First-principles data

Within r2SCAN+rVV10, a surface Ti atom (bonded to H and 9 Ti, and to 2 O of the adsorbate; 0.1 Å above the adsorbate-free surface's top heavy atom) beside reacted hexafluoroacetylacetone (enol) (split into C5HF4O2 (on Ti), 2 × F (on Ti) and H (on Ti)) on bare Ti(0001) (coverage 0.84 per nm²) (remark: other products may be lower) is found to have a titanium–hydrogen bond length of 1.98 Å, a min. Ti-Ti bond distance of 2.77 Å, a longest Ti-Ti bond distance of 3.01 Å, a minimum Ti–O bond distance to the adsorbed species of 2.09 Å and a largest Ti(surface)–O(adsorbate) bond distance of 2.17 Å.